Computed values

Lu2AuO2I3 [P-1] by DFT (r2SCAN) → density 6.75 g/cm3, E_compound − E_competing phases 38 meV per atom, energy of cohesion 4.86 eV per atom
Fe2RuCl6 [C2/m] by r2SCAN+rVV10 → formation energy per atom -0.98 eV per atom